DFT results

[HSE06 (partly with r2SCAN force constants) + T-matrix and Boltzmann transport] C (space group Fd-3m), Sb on C's site, charge +1, no free-carrier scattering (remark: the same calculation in r2SCAN missed its lab check on dopants that give free carriers; from a small supercell, whose images affect the defect strongly): lattice thermal conductivity (LTC) with 1 × 10^17 defects/cm^3 at T = 300 K = 2580 W m-1 K-1, lattice component of the thermal conductivity at 300 K with 1 × 10¹⁸ defects per cm³ = 2360 W m-1 K-1, k_L (300 K, defect conc. 1e19 cm⁻³) = 1560 W m-1 K-1, lattice contribution to the thermal conductivity at 300 K with 1 × 10²⁰ defects per cm³ = 503 W m-1 K-1
[LAK on r2SCAN geometries] amorphous In-Ga-Zn oxide (In:Ga:Zn = 1:1:2), In atom (bonded to 4 O and 1 H; to 5 O without the defect; 1.90 Å from the defect) at an O vacancy holding one H (charge +1; as H on metal; the missing O was bonded to 2 In and 2 Zn; nearest metals Zn at 1.9 Å, In at 2.1 Å, In at 2.5 Å, Zn at 3.0 Å and Ga at 3.4 Å) (remark: such values missed their lab check, which had only other elements; a learned potential made the glass): nuclear quadrupole interaction constant C_Q(¹¹⁵In) = 150 MHz
[HSE06 ΔSCF on r2SCAN+rVV10 geometries] OH-terminated amorphous SiO₂ (4.1 OH nm⁻²), O atom (in a molecule with no bond to the surface; bonded to C and Si; accepting an H bond from O) of intact adsorbed SiMe3(OMe), θ = 0.69 nm⁻² (remark: its lab check passed, but had no case like this; one small patch, and a learned potential made the glass; the surface is metastable, as it has a lower form): oxygen 1s ionisation energy referred to the adsorbate-free surface's vacuum level after calibration against a single measured line = 537.65 eV, O 1s core-level shift with respect to the substrate line = -0.52 eV
[rev-vdW-DF2//r2SCAN+rVV10] Si₀.₅Ge₀.₅(100)-(2×1) bearing one H on each dimer atom, following adsorption of 2.4 HCl per square nanometre, A = 1.23 nm² per surface cell (remark: a rebuilt layer, which a real surface needn't reach; one random arrangement of the alloy; r2SCAN+rVV10 missed its lab check on level shifts): shift of the vacuum level from the unmodified surface, relative to the potential deep in the slab = 0.31 eV
[PBEsol ΔSCF on r2SCAN+rVV10 geometries] O-terminated TiN(111) (1 ML of O on the sites of the next N layer, with H on one third of the O atoms), C atom (in C6H19N2Si, which has no bond to the surface; bonded to 3 H and Si; C-Si 1.87 Å) of reacted SiMe2(NMe2)2 (turned into C6H19N2Si (with H from the slab, with no bond to the surface)), θ = 1.08 nm⁻² (remark: not checked against measurements; an idealized termination; other products may be lower; a charge-transfer final state, so the main line may lie higher): E_B(C 1s) + Φ(adsorbate-free surface) − E_B(C 1s, C bonded to 3 H and Si in SiMe2(NMe2)2 gas) = 0.18 eV
[RPBE on r2SCAN geometries] Ag (space group Fm3̄m), Ag-site As at the energy barrier top for 1/6[112̄] shear on (111) (remark: not checked against measurements): ΔE_seg (site adjacent to the fault plane, nearest position, negative = segregation favored) = -0.041 eV
[r2SCAN+rVV10 on rescaled rev-vdW-DF2 geometries] S in place of one W atom 4.6 Å below the W(100) surface (remark: the same calculation in rev-vdW-DF2 missed its lab check on pure metals): energy to replace one tungsten atom with sulfur, using gaseous H₂S minus H₂ as the source and solid tungsten as the sink = 3.22 eV
[r2SCAN meta-GGA] H segregated to the (213̄1) twin boundary of hcp Ru, one solute per 0.93 nm² of boundary area (remark: this method missed its lab check): segregation energy at the most stable site, relative to an interstitial site in bulk Ru (negative = favorable segregation) = -0.42 eV
[HSE06 hybrid DFT] cubic Sc₂O₃, substitutional aluminum on the scandium site, charge-state-specific ground-state geometry (remark: the supercell may bias an open shell's anisotropy; not checked against measurements): lower bound over defect orientations of the formation energy change per unit tensile biaxial strain in the (001) plane, charge +1, Fermi level at VBM = 48 meV/%, biaxial strain coefficient of the defect formation energy ((001) plane, tensile positive), highest value over all orientations, charge state +1, Fermi energy at the valence-band edge = 105 meV/%, dE_f/dε for uniaxial stress ∥ [110] (ε > 0 in tension, q = +1, E_F = E_VBM, min. over orientations) = 8 meV/%, upper limit over orientations of the formation energy vs. tensile strain slope, uniaxial stress along [110], charge +1, Fermi energy at the valence band edge = 47 meV/%
[ωB97X-D3(BJ)] intermediate of the gas-phase reaction Ru(C2H5)Cp(CO)2 + cyclo[CH2SiH2CH2SiH2] → Ru(CH2SiH2CH2SiH2CH2CH3)Cp(CO)2, singlet, whose only reacting bonds are the old Ru-C and the new Ru-C; second reactant: a molecular model of a carbosilane ring of two Si; surface modeled: a low-k organosilicate: S_rel (298 K, 1 bar, separated reactants as zero) = -194.5 J/(mol K), internuclear distance R(Ru–Si) of the additional bond between the two reactant fragments = 2.45 Å, Mayer bond order (MBO) of the additional Ru–Si bond linking the reactants = 0.65, total Hirshfeld charge of the reactant 1 fragment = 0.27 e
[r2SCAN+rVV10] otherwise H-covered 4H-SiC(000-1) with bilayer steps, reaction C3H8(g) → CH(CH3)2* + H* (dissociative adsorption; CH(CH3)2 goes to the Si atom and H to the C atom) at an atom of a step's edge and a top atom bonded to it (bare Si and bare C), 2.62 nm² cell: Bader partial charge of the reacting silicon atom at the transition state = 2.77 e, Bader partial charge of the reacting hydrogen atom at the transition state = 0.13 e
[r2SCAN+rVV10] OH-terminated amorphous InGaZnO₄ (6.9 OH nm⁻²), surface In atom (bonded to 4 O; 4.3 Å below the adsorbate-free surface's top heavy atom) beside the adsorbed product of the step O-H* + O-GaMe2* → (O)2GaMe* + CH4 (earlier: GaMe3 binds at O-H and loses Me as CH4), θ = 0.86 nm⁻² (remark: one small patch, and a learned potential made the glass; the surface is metastable, as it has a lower form; the product may have lower forms): minimum In–O bond length = 2.05 Å, longest In–O bond length = 2.14 Å
[r2SCAN meta-GGA] Mo (space group Im3̄m), under uniaxial tension along [221], all other stress components relaxed: σ_true (tension, ε = 1%) = 2.71 GPa, σ_true (tension, ε = 2.5%) = 6.65 GPa, σ_true (tension, ε = 5%) = 12.4 GPa, σ_true (tension, ε = 7.5%) = 17.2 GPa, σ_true (tension, ε = 10%) = 21.0 GPa, σ_true (tension, ε = 12.5%) = 23.6 GPa
[PBEsol on HSE06 geometries] HfZrO4 (space group Pc), C on O's site, polar orthorhombic phase, Hf and Zr in alternate (001) planes, charge +3, spin 1/2, on the O site with 2 Hf and 2 Zr at a mean 2.19 Å, about C1 symmetry, nucleus: O with 1 C at 1.39 Å, 2 Zr at 2.19 to 2.34 Å and 1 Hf at 2.25 Å, 1.39 Å from the atom with the most spin: ¹⁷O isotropic hyperfine coupling constant = -4.67 MHz, A_dip(¹⁷O) (A∥ = A_iso + 2A_dip) = -13.4 MHz, ¹⁷O quadrupolar coupling constant C_Q = -6.11 MHz, spin density integrated over the atom's Voronoi cell = 0.087 electrons
[HSE06 ΔSCF on r2SCAN+rVV10 geometries] hydroxylated monoclinic HfO2(-111), with 2.3 terminal OH and 2.3 bridging OH per nm², C atom (bonded to 2 H, C and Si) of intact adsorbed (3-aminopropyl)triethoxysilane, coverage 0.76 per nm² (remark: not checked against measurements; partly dissociated, with a bond stretched by over 18%; a bond of the surface opens): core-level C 1s binding-energy shift (relative to C bonded to 2 H, C and Si in gaseous APTES) = -0.75 eV
[HSE06 on r2SCAN geometries] amorphous In-Ga-Zn-O (In:Ga:Zn = 3:1:1), O atom (bonded to 1 In, 1 Ga and 1 Zn; to 1 In and 2 Ga without the defect; 2.32 Å from the defect) at an O vacancy (charge +2; the missing O was bonded to 2 In, 1 Ga and 1 Zn; nearest metals Zn at 2.1 Å, In at 2.5 Å, In at 2.5 Å, Ga at 2.7 Å and In at 3.5 Å) (remark: such values missed their lab check; a learned potential made the glass; includes a lasting rearrangement of the glass): ¹⁷O quadrupole coupling constant (C_Q) = 4.96 MHz
[HSE06 hybrid DFT] ZrO₂ (space group Pca2₁), substitutional iridium on the zirconium site (remark: spin-orbit coupling matters here, and is left out; less sure for a partly filled d or f shell; the host's gap may be too narrow): transition level ε(−/3−) measured from the VBM = 3.92 eV, transition level ε(−/3−) measured down from the CBM = 1.61 eV
[LAK on r2SCAN geometries] amorphous In-Ga-Zn-O (In:Ga:Zn = 10:1:1), O atom (bonded to 3 In; 3.42 Å from the defect) at an O vacancy holding one H (charge +1; as H on metal; the missing O was bonded to 4 In; nearest metals In at 2.2 Å, In at 2.2 Å, In at 2.5 Å, In at 3.1 Å and Zn at 3.4 Å) (remark: such values missed their lab check; a learned potential made the glass): ¹⁷O quadrupole coupling constant (C_Q) = 5.80 MHz
[transition-state theory on rev-vdW-DF2//r2SCAN+rVV10] bare Si(001)-(2×1) surface, biaxial strain −3.0%, reaction PH3(g) → PH2* + H* (dissociative adsorption) at the two atoms of one dimer (bare Si and bare Si), lateral cell area of 2.22 nm² (remark: r2SCAN+rVV10 missed its lab check on barriers): log10 of the rate constant in s⁻¹ from the adsorbed state at 800 °C = 9.4, log10 of the rate constant in s⁻¹ from the adsorbed state at 1000 °C = 9.9
[HSE06 ΔSCF on r2SCAN+rVV10 geometries] β-Si₃N₄ (0001) surface without adsorbates, C atom (bonded to H and 2 C, and to N of the surface; C-C 1.55 to 1.57 Å, C-surface N 1.49 Å) of intact adsorbed aniline, θ = 0.67 nm⁻² (remark: its lab check passed, but had no case like this; the surface is metastable, as it has a lower form): carbon 1s ionisation energy referred to the adsorbate-free surface's vacuum level after calibration against a single measured line = 291.78 eV
[CCSD(T)//ωB97X-D3(BJ)] gas-phase ion-pair formation e⁻ + SiI(OMe) → Si(OMe)⁺ + I⁻ + e⁻ (remark: not checked against measurements): 0 K thermochemical threshold energy = 6.35 eV
[r2SCAN meta-GGA] H solute at the coincidence interface between Ru(0001) and Ti(0001), A = 1.01 nm² per solute, coincidence lattice of 16:13 surface meshes, azimuthal rotation 13.9°, Ti strained by 2.2% and 2.2% (remark: not checked against measurements; an idealized interface, with no sites tried inside the Ti; the conductor would break within itself first): free-surface segregation energy from an interstitial site in bulk Ru (negative if bound) (solute on the Ti fracture surface) = -1.47 eV
[CCSD(T)//ωB97X-D3(BJ)] the gas-phase dissociative ionization e⁻ + Ru(CO)(N2) → Ru(N2) + CO⁺ + 2 e⁻ (remark: not checked against measurements): 0 K thermochemical threshold energy = 16.27 eV
[ωB97X-D3(BJ)] intermediate of the gas-phase ligand exchange Sc(N(CH3)2)3 + AlH3 → ScH(N(CH3)2)2 + AlH2(N(CH3)2), singlet spin state, old bonds retained alongside the new: S_rel (298 K, 1 bar, separated reactants as zero) = -162.2 J/(mol K), internuclear distance R(Sc–Al) of the additional bond between the two reactant fragments = 2.90 Å, Mayer bond order (MBO) of the additional Sc–Al bond linking the reactants = 0.21, total Hirshfeld charge of the reactant 1 fragment = 0.15 e
[rev-vdW-DF2] CH₃C/θ-CuAl₂(001), Al-terminated surface, lateral cell area: 1.46 nm² (remark: not checked against measurements): adlayer formation energy per adsorbate at 0.7/nm², with gaseous CH₄ and H₂ as reference states = 1.51 eV, adlayer formation energy per adsorbate at 2.7/nm², with gaseous CH₄ and H₂ as reference states = 1.43 eV
[HSE06-D3(BJ)//r2SCAN+rVV10] fluorinated rutile GeO2(110), with 5.6 terminal F and 5.6 bridging F per nm², etch step *GeF2 + HF(g) → *GeF2-F + H (on 1 O) (HF splitting its H-F bond), at a site with one Ge that starts bonded to O at 1.84, O at 1.84, O at 1.86, O at 1.86, F at 1.92 and F at 1.92 Å, 1.07 nm² cell (remark: not checked against measurements; sensitive to the slab's thickness): adsorption energy E_ads before reaction (negative = exothermic) = -0.28 eV
[r2SCAN meta-GGA] Ru₂Al₃ (space group I4/mmm), Ru_Al-V_Al pair (remark: this method missed its lab check on diffusion in compounds; its lowest form is Ru vacancy plus 2 × Ru on Al's site; uses lower magnetic states in which it wasn't relaxed): basal-plane migration energy = 1.20 eV, basal-plane diffusion activation energy Q, E_f + E_m, stoichiometric composition at 300 °C = 4.94 eV, activation energy for basal migration, measured from the lowest-lying metastable configuration on the path = 0.96 eV, energy of the saddle point for in-plane (basal) diffusion above the unreconstructed defect configuration = 0.96 eV
[r2SCAN+rVV10] wurtzite AlN with In on 8.33% of the cation sites, with the dopants confined to every second basal plane, stress-free, Al44In4N48 cell, uniform polarization reversal through the layered hexagonal structure: mean anion–cation relative displacement = 1.200 Å, effective anion charge averaged over the switching path = -2.97 e
[RPBE + a Boltzmann size-effect model] LuIr₃B₂ (space group P6/mmm), single-crystalline, specularity parameter p = 0, average over crystal orientations (remark: not checked against measurements; its bulk resistivity comes from a calculation that missed its lab check; the phonons aren't converged; the lattice has imaginary phonons at 295 K in one or more functionals): ρ_film (5 nm, 295 K) = 114 μΩ-cm, ρ_film (10 nm, 295 K) = 99.7 μΩ-cm, ρ_film (20 nm, 295 K) = 92.7 μΩ-cm, ρ_film (50 nm, 295 K) = 88.8 μΩ-cm
[r2SCAN+rVV10 with PBEsol's Born charges and ε∞] rock-salt MgO with 4 Be for Mg in 16 formula units, one quasi-random cell, (001) film at -2% biaxial strain, space group P1, pseudocubic axes a ≤ b, single domain at 0 K and fixed strain (remark: not checked against measurements; r2SCAN+rVV10 misses the rise in permittivity seen in real (Be,Mg)O films): relative permittivity normal to the film between −1 and +1 MV/cm = 11.8, induced polarization along the film normal at E = 1 MV/cm = 0.96 μC cm⁻², energy-storage density W at 1 MV/cm normal to the film = 0.48 J/cm³
[HSE06 on r2SCAN geometries] additional rhodium atom in the amorphous HfO₂ matrix, lowest-energy site per supercell, averaged over supercells (remark: not checked against measurements; a learned potential made the glass): transition level ε(3+/+) measured from the VBM = 2.11 eV, transition level ε(+/0) measured from the VBM = 3.66 eV, acceptor ionization energy (0/−) = 3.84 eV
[DFT-LDA] antipolar orthorhombic (Pbca) ZrO2 with Al on 6.25% of the cation sites and compensating vacancies on 1.56% of the O sites, clamped to the polar phase's (111) plane at +3% biaxial strain, in its own lowest orientation, one quasi-random Zr30Al2O63 cell (remark: not checked against measurements): excess energy over the monoclinic thin film = 59.9 meV per formula unit